First-principles data

Task: estimate the DFT (r2SCAN) result for RhMn3Se6 [R3].
Answer: worst-axis ρ_0λ 61.2 ×10⁻¹⁶ Ω m² and transport spin polarization 100 %

Task: estimate the DFT (r2SCAN) result for Ag3MgSr4 [Pmm2].
Answer: worst-axis ρ_0λ 30.7 ×10⁻¹⁶ Ω m²

Task: estimate the DFT (r2SCAN) result for Ga3Pd2Sr [P6/mmm].
Answer: worst-axis ρ_0λ 12.5 ×10⁻¹⁶ Ω m²

Task: estimate the DFT (r2SCAN) result for BaTi12S16 [Cm].
Answer: worst-axis ρ_0λ 41.2 ×10⁻¹⁶ Ω m²

Q: What does DFT (r2SCAN) give for Rh6Mn5Si [Immm]?
A: The worst-axis ρ_0λ is 47.6 ×10⁻¹⁶ Ω m².

Q: What does DFT (r2SCAN) give for Ga4Ag [Imma]?
A: The worst-axis ρ_0λ is 10.2 ×10⁻¹⁶ Ω m².

Task: estimate the DFT (r2SCAN) result for PtNi2 [Pnma].
Answer: worst-axis ρ_0λ 9.49 ×10⁻¹⁶ Ω m² and transport spin polarization 39 %

Task: estimate the DFT (r2SCAN) result for Al12NiCr [Amm2].
Answer: worst-axis ρ_0λ 62.4 ×10⁻¹⁶ Ω m²

Task: estimate the DFT (r2SCAN) result for ZnRhTi [P-3m1].
Answer: worst-axis ρ_0λ 22.5 ×10⁻¹⁶ Ω m²

Task: estimate the r2SCAN+rVV10 result for MnBi3Se6 [R3].
Answer: worst-axis ρ_0λ 77.7 ×10⁻¹⁶ Ω m² and transport spin polarization 100 %

Q: What does DFT (r2SCAN) give for CoFe3 [R-3m]?
A: The worst-axis ρ_0λ is 11.3 ×10⁻¹⁶ Ω m² and the transport spin polarization is 68 %.

Task: estimate the DFT (r2SCAN) result for Al2GaMg5 [Cmcm].
Answer: worst-axis ρ_0λ 12.9 ×10⁻¹⁶ Ω m²

Q: What does DFT (r2SCAN) give for Mg5In4Sn2 [Pbam]?
A: The worst-axis ρ_0λ is 16.9 ×10⁻¹⁶ Ω m².

Q: What does DFT (r2SCAN) give for Zr9Mo4Pd [P63/mmc]?
A: The worst-axis ρ_0λ is 23.6 ×10⁻¹⁶ Ω m².

Task: estimate the DFT (r2SCAN) result for Co2YAsN [Cmcm].
Answer: worst-axis ρ_0λ 23.3 ×10⁻¹⁶ Ω m²

Q: What does DFT (r2SCAN) give for Zr3NiPtAuAl3 [P-6]?
A: The worst-axis ρ_0λ is 59.2 ×10⁻¹⁶ Ω m².

Task: estimate the DFT (r2SCAN) result for CaBi3O6 [R-3].
Answer: worst-axis ρ_0λ 150 ×10⁻¹⁶ Ω m²

Q: What does DFT (r2SCAN) give for Zn3RhCa4 [Pmm2]?
A: The worst-axis ρ_0λ is 31.3 ×10⁻¹⁶ Ω m².

Q: What does DFT (r2SCAN) give for YAg5Ga7 [Imm2]?
A: The worst-axis ρ_0λ is 18.7 ×10⁻¹⁶ Ω m².

Task: estimate the DFT (r2SCAN) result for ZnCu3Sr2As4 [P-4m2].
Answer: worst-axis ρ_0λ 313 ×10⁻¹⁶ Ω m²

Task: estimate the DFT (r2SCAN) result for Ga12NbMg6 [R-3].
Answer: worst-axis ρ_0λ 17.4 ×10⁻¹⁶ Ω m²

Task: estimate the DFT (r2SCAN) result for CrTaHf [Imma].
Answer: worst-axis ρ_0λ 14.0 ×10⁻¹⁶ Ω m²

Task: estimate the DFT (r2SCAN) result for Pt2Ni3Ti3 [Pmmm].
Answer: worst-axis ρ_0λ 19.3 ×10⁻¹⁶ Ω m² and transport spin polarization 1 %

Task: estimate the DFT (r2SCAN) result for Ir2RhCo [I4/mmm].
Answer: worst-axis ρ_0λ 7.92 ×10⁻¹⁶ Ω m² and transport spin polarization -20 %

Task: estimate the DFT (r2SCAN) result for Ga2SrBa2 [P-3m1].
Answer: worst-axis ρ_0λ 249 ×10⁻¹⁶ Ω m²

Task: estimate the DFT (r2SCAN) result for Mg3Pt4Sn [I4/mmm].
Answer: worst-axis ρ_0λ 18.2 ×10⁻¹⁶ Ω m²

Task: estimate the DFT (r2SCAN) result for Pd3NiTi2HfAs4 [Pm].
Answer: worst-axis ρ_0λ 233 ×10⁻¹⁶ Ω m²

Q: What does DFT (r2SCAN) give for Cu2CaBa2 [P4/mbm]?
A: The worst-axis ρ_0λ is 33.5 ×10⁻¹⁶ Ω m².

Task: estimate the DFT (r2SCAN) result for AlFe8TaZr2 [R3m].
Answer: worst-axis ρ_0λ 20.4 ×10⁻¹⁶ Ω m² and transport spin polarization 17 %

Task: estimate the DFT (r2SCAN) result for Al2Au8La [P-1].
Answer: worst-axis ρ_0λ 21.4 ×10⁻¹⁶ Ω m²

Q: What does DFT (r2SCAN) give for Ag2Pd6BP [R-3]?
A: The worst-axis ρ_0λ is 25.7 ×10⁻¹⁶ Ω m².

Task: estimate the DFT (r2SCAN) result for Mn4CaSe8 [R-3m].
Answer: worst-axis ρ_0λ 68.6 ×10⁻¹⁶ Ω m² and transport spin polarization 100 %